Simulation summary

Mn2Fe3Pt2Ni3 in P4mm
functional: MACE-MPA-0 (machine-learned potential)
remark: not the ground state; without LO-TO splitting
highest zone-center phonon frequency: 240 cm⁻¹

trigonal RbNiInCl6 in P312
functional: DFT-PBEsol
remark: without LO-TO splitting
highest zone-center phonon frequency: 274 cm⁻¹

orthorhombic BaYNO in Pca21
functional: SevenNet-0+D3(BJ) (machine-learned potential)
remark: without LO-TO splitting
highest zone-center phonon frequency: 601 cm⁻¹

hexagonal ZrTiAs2 in P63mc
functional: DFT-PBEsol
remark: without LO-TO splitting
highest zone-center phonon frequency: 296 cm⁻¹

orthorhombic ZrInSb2 in Amm2
functional: MACE-MPA-0 (machine-learned potential)
remark: without LO-TO splitting
highest zone-center phonon frequency: 157 cm⁻¹

Ir4Ni5 in I4/mmm
functional: PET-OMat-S (machine-learned potential)
remark: without LO-TO splitting
highest zone-center phonon frequency: 240 cm⁻¹

Rb2IrO2F4 in C2/m
functional: SevenNet-0 (machine-learned potential)
remark: without LO-TO splitting
highest zone-center phonon frequency: 947 cm⁻¹

Ti5CN4 in I4/mmm
functional: DFT-PBEsol
remark: without LO-TO splitting
highest zone-center phonon frequency: 642 cm⁻¹

hexagonal Hf6CuTe2 in P-62m
functional: DFT-PBEsol
remark: without LO-TO splitting
highest zone-center phonon frequency: 234 cm⁻¹

hexagonal KSrSb in P63/mmc
functional: DFT-PBEsol
remark: without LO-TO splitting
highest zone-center phonon frequency: 146 cm⁻¹

tetragonal NiAu2In in I4/mmm
functional: SevenNet-l3i5 (machine-learned potential)
remark: without LO-TO splitting
highest zone-center phonon frequency: 164 cm⁻¹

orthorhombic TaNb2W2Si10 in Fmmm
functional: PET-OMat-S (machine-learned potential)
remark: without LO-TO splitting
highest zone-center phonon frequency: 393 cm⁻¹

tetragonal CaCu8As4 in I4/m
functional: SevenNet-0 (machine-learned potential)
remark: without LO-TO splitting
highest zone-center phonon frequency: 223 cm⁻¹

trigonal K2PbSnAs2 in P3m1
functional: DFT-PBEsol
remark: without LO-TO splitting
highest zone-center phonon frequency: 206 cm⁻¹

trigonal CdHgSSe in P3m1
functional: DFT-PBEsol
remark: without LO-TO splitting
highest zone-center phonon frequency: 250 cm⁻¹

tetragonal K3InBr4 in I4/mmm
functional: DFT-PBEsol
remark: without LO-TO splitting
highest zone-center phonon frequency: 122 cm⁻¹

hexagonal La2RuCo3 in P63/mmc
functional: DFT-r2SCAN
remark: without LO-TO splitting
highest zone-center phonon frequency: 205 cm⁻¹

trigonal ZnNbF6 in P312
functional: SevenNet-0 (machine-learned potential)
remark: without LO-TO splitting
highest zone-center phonon frequency: 514 cm⁻¹

tetragonal CrNiN2 in I-42d
functional: SevenNet-l3i5 (machine-learned potential)
remark: without LO-TO splitting
highest zone-center phonon frequency: 525 cm⁻¹

monoclinic BaZnP in C2/m
functional: DFT-PBEsol
remark: without LO-TO splitting
highest zone-center phonon frequency: 289 cm⁻¹

orthorhombic Ru6Al5P in Immm
functional: SevenNet-l3i5 (machine-learned potential)
remark: without LO-TO splitting
highest zone-center phonon frequency: 329 cm⁻¹

tetragonal MgHgTe2 in I-42d
functional: PET-OMAD-S (machine-learned potential)
remark: without LO-TO splitting
highest zone-center phonon frequency: 246 cm⁻¹

monoclinic Ga4TeS3 in Cm
functional: PET-OMAD-S+D3(BJ) (machine-learned potential)
remark: without LO-TO splitting
highest zone-center phonon frequency: 348 cm⁻¹

tetragonal VRuGa in I4mm
functional: PET-OMat-S (machine-learned potential)
remark: without LO-TO splitting
highest zone-center phonon frequency: 330 cm⁻¹